Calculated properties

Formula; Symmetry; System; Functional; Remark; Result
a-GeSe; -; reaction Ge-Se + HF → Ge-F + H-Se of one molecule with one Ge-Se bond, at one 2.55 Å bond picked for a low transition state, with the attacked Ge bonded to 2 Se, and the leaving Se to 2 Ge at an angle of 107° to the bond; r2SCAN on r2SCAN+rVV10 geometries; "barely checked against measurements; a learned potential made the glass; probably about 0.2 eV too low, to judge by coupled cluster on molecules; the attacked bond doesn't fully break"; "relative TS energy ΔETS (w.r.t. the gas-phase reactant and guest-free glass) 0.42 eV; ΔE‡ relative to the molecule's lowest minimum beside the bond 0.64 eV"
Ta2N; P-31m; Be_{Ta} center, rich limits set by the pure elements or spontaneous vacancies, ignoring other compounds; RPBE on r2SCAN geometries; not checked against measurements; "heat of solution of bulk beryllium at the Ta-rich limit 2.06 eV; heat of solution of bulk beryllium at the N-rich limit 0.88 eV"
monoclinic ZrO2; -; nearest-neighbor La_{Zr}–La_{Zr} pair, charge -1, spin 1/2, about C1 symmetry, nucleus: O with 2 Zr at 2.09 to 2.15 Å and 2 La at 2.39 to 2.40 Å, 2.52 Å from the atom with the most spin; hybrid DFT (HSE06); "this charge is never the stable one; the sign means little, as η is near 1"; "¹⁷O quadrupolar coupling constant CQ -1.19 MHz; η_EFG 0.97"
bare Ta(110); -; band of the C-H stretch of CH bonded to two C and two Ta (4 modes per cell) at the reacting site after the step RuCp2 → Ru(C5H5)* + C5H5*, 1.2 nm² cell; rev-vdW-DF2; "not checked against measurements; the product may have lower forms"; IIR per cell (E ⊥ surface) 1.3 km/mol
gas-phase dissociative ionization e⁻ + SeMe(NEt2) → Se(NEt2) + CH3⁺ + 2 e⁻; -; -; CCSD(T)//ωB97X-D3(BJ); not checked against measurements; thermochemical threshold at 0 K 12.02 eV
Al(N(CH3)2)3 adsorbed on Al-terminated RuAl(100) precovered with 3.1 N(CH3)2 per nm²; -; 1.61 nm² cell; RPBE//rev-vdW-DF2; "the same calculation in rev-vdW-DF2 missed its lab check on clean surfaces; the layer rearranges into a higher form than its reference, and a lower one may exist; the search may have missed a lower arrangement of the layer"; "adsorption energy E_ads (negative = bound) 0.83 eV; E_ads − E_ads(clean surface), positive if weaker 1.98 eV"
Al2SbAs; P-4m2; Br on As's site, an ordered alloy, with the pure elements as reservoirs; r2SCAN+rVV10 with HSE06 band edges; not checked against measurements; "formation energy with the Fermi level at midgap 1.26 eV; q minimizing the formation energy E_f(q) at EF = Eg/2 above the VBM 2 e"
MoP; P-6m2; V_Mo–C complex, C next to 3 P and 1 Mo, including the vacancy's formation, C taken from CH4 with release of H2, removed Mo referred to the pure element; DFT (r2SCAN); not checked against measurements; "solution energy without ZPE correction 5.82 eV; ZPE-corrected solution energy 5.28 eV"
PdSi; Pnma; -; PBEsol on rescaled r2SCAN geometries; -; bulk DOS at the Fermi level 0.260 states/(eV atom)
amorphous In-Zn oxide (In:Zn = 1:2); -; "Zn atom (bonded to 4 O; 3.03 Å from the defect) at interstitial H (charge -1; as a hydroxyl; nearest metals Zn at 2.4 Å, In at 2.5 Å, Zn at 2.6 Å, In at 2.7 Å and Zn at 2.7 Å)"; DFT (r2SCAN); "not checked against measurements; a learned potential made the glass; it may ionize in a larger cell; metals trap two of the electrons, and in HSE06 such forms are almost never as stable as charge +1; without the cell's charged background, about 0.2 eV higher per unit of positive charge; with the core hole its sign may differ"; "initial-state Zn 1s core-level binding energy shift relative to the Zn average in the defect-free film 0.12 eV; initial-state zinc 1s core-electron binding energy minus that of the same atom without the defect 0.06 eV"
α-Al2O3; -; nearest-neighbor C_{O}–H_{i} pair, net spin 0 μB at charge +1 and 1 μB at charge 0; HISS + one-dimensional multiphonon theory with HSE06 coupling; "a lower electronic state was found; one vibration describes it poorly; from an extrapolated curve; other routes probably dominate; depends on where the coupling is taken; such values missed their lab check badly, and real capture can be far faster"; direct nonradiative multiphonon electron capture cross section at room temperature, initial charge state +1 8.8e-18 cm²
TiC; Fm-3m; Li_{Ti} center; PBEsol on r2SCAN geometries; not checked against measurements; solution energy of Li relative to bulk Li and bulk Ti 5.89 eV
monoclinic Ga2O3; -; nearest-neighbor S_{O}–Li_{i} pair, charge +1, on the O site with 3 Ga at 1.84 to 1.94 Å, atom: S with 3 Ga at 2.17 to 2.29 Å and 1 O at 2.81 Å, part of the defect; HSE06 ΔSCF on r2SCAN geometries; such values missed their lab check, which had only other elements; S 2p core-level shift with respect to S_O in the 0 charge state 0.35 eV
amorphous indium gallium zinc oxide with an atomic ratio of In:Ga:Zn = 4:1:1; -; "In atom (neighbours O at 2.12, 2.14, 2.15, 2.17 and 2.24 Å; H at 2.07 Å; nearest metal In at 3.18 Å; 2.07 Å from the defect) at an O vacancy holding two H (charge +2; as one H on metal and a hydroxyl; the missing O was bonded to 3 In; nearest metals In at 2.1 Å, In at 2.1 Å, In at 2.2 Å, In at 3.0 Å and In at 3.5 Å)"; LAK ΔSCF on r2SCAN geometries; "not checked against measurements; a learned potential made the glass; the structure isn't a minimum in HSE06; without the cell's charged background, about 0.2 eV higher per unit of positive charge"; In 3d chemical shift in binding energy, referenced to the average of all In sites in the defect-free film 0.24 eV
amorphous InGaZnO4 quenched at 270 K/ps; -; "O atom (bonded to 1 In, 1 Ga and 1 Zn; 3.67 Å from the defect) at interstitial H (charge +1; as a hydroxyl; nearest metals Zn at 2.3 Å, Zn at 2.5 Å, Ga at 2.7 Å, Ga at 3.0 Å and In at 3.0 Å)"; DFT (r2SCAN); "not checked against measurements; a learned potential made the glass; without the cell's charged background, about 0.2 eV higher per unit of positive charge; with the core hole its sign may differ"; "initial-state O 1s core-level binding energy shift relative to the O average in the defect-free film -0.07 eV; initial-state oxygen 1s core-electron binding energy minus that of the same atom without the defect 0.18 eV"
Sc(N(CH3)2)3 adsorbed on Al/Sc-terminated Al3Sc(111) precovered with 5.4 C2H5 per nm²; -; 2.03 nm² cell; rev-vdW-DF2; "a rough estimate, and no saddle; the path's top lies elsewhere"; energy required to push the molecule through the adsorbed layer, relative to the gas 1.34 eV
metal-ferroelectric-metal stack of (001)-oriented Pca2_1 Hf0.5Zr0.5O2 and Nb(001) electrodes at zero bias; -; 8 cation planes thick, ordered alloy, bcc Nb strained to fit the film, abrupt single-domain model, polarization counted from cubic fluorite; TASK on r2SCAN+rVV10 geometries; not checked against measurements; out-of-plane internal field E_int in the film (positive if parallel to the polarization) -2.0 MV/cm
the reaction Al(CH3)2ClI* + ZrI3* → Zr(CH3)I3* + Al(CH3)ClI* on Al-terminated D023-ZrAl3(110); -; -; rev-vdW-DF2; "this method missed its lab check; the barrier may be too low, as DFT didn't follow the whole path"; Ea relative to separately adsorbed reactants 0.94 eV
a-HfO2 on a-Al2O3; -; "O atom (bonded to 2 Al at 1.74 to 2.12 Å and 1 Hf at 1.99 Å; 0.5 Å into the amorphous Al2O3 from the interface) in a stack"; PBEsol ΔSCF on HSE06 geometries; "atoms' shifts narrowly missed their lab check; one small model of the interface"; "O 1s binding energy shift relative to the average inside the amorphous Al2O3 0.07 eV; initial-state ΔBE(O 1s) vs. mean line in the a-Al2O3 interior 0.43 eV; total minus initial-state O 1s core-level shift (both relative to the mean line inside the amorphous Al2O3) -0.36 eV"
AlAs; F-43m; Si substituting for As at the As core of a 30° Shockley partial, Burgers vector 1/6⟨112⟩, line along ⟨110⟩, glide plane (111), core structure: glide set, with its core atoms paired along the line, one defect per 16.1 Å of line; DFT (r2SCAN); -; "d_min(Si–X) in bulk, X = any neighboring atom, charge state -1 2.40 angstrom; q_Löwdin(Si), bulk, defect charge -1 -0.43 e"
dissociation of adsorbed SiH2I2 into adsorbed SiH2I and adsorbed I on the Si-terminated (10-12) surface of NbSi2 precovered with 5.2 I per nm²; -; 1.53 nm² cell; harmonic transition-state theory on optB88-vdW//rev-vdW-DF2; "the same calculation in rev-vdW-DF2 missed its lab check on clean surfaces' barriers; a lower path, on which other bonds change too, may exist"; log10 of the reactive sticking probability at 300 °C, assuming no blocking by the layer -8.3
bare Ti(0001); -; ordered monolayer of the carboxylic acid C13H26O2 (R-COOH → RCOO* + ½ H2, R = dodecyl), 4.49 molecules per nm², 1 per cell; rev-vdW-DF2; "this kind of calculation missed its lab check; r2SCAN+rVV10's magnetism here may be an artefact; a carboxylate has bent over, and binds through its carbon too; without spin, though the layer may be magnetic"; SAM thickness (uncoated surface's top atom to molecules' top atom, H atoms excluded) 13.7 angstrom
cubic diamond (C); -; nearest-neighbor Al_{C}–Mg_{C} pair, charge 0, spin 1/2, about Cs symmetry, nucleus: C with 4 C at 1.53 to 1.55 Å, 2.43 Å from the atom with the most spin, mean of 2 alike; hybrid DFT (HSE06); -; "smallest-magnitude principal value of the ¹³C hyperfine tensor 7.74 MHz; principal ¹³C hyperfine coupling constant of intermediate magnitude 7.96 MHz; principal ¹³C hyperfine coupling constant of largest magnitude 16.0 MHz; core polarisation term of the ¹³C isotropic HFCC -2.77 MHz"
an O vacancy in amorphous Sn-Zn oxide (Sn:Zn = 1:1); -; mean over 3 sites with 1 Sn + 2 Zn around the O site; hybrid DFT (HSE06); "a learned potential made the glass; probably too shallow; leaves out levels buried in the valence band; some of its traps are shallow in r2SCAN, and may ionise in a larger cell"; occupied Kohn–Sham defect level relative to the CBM, q = 0 -1.25 eV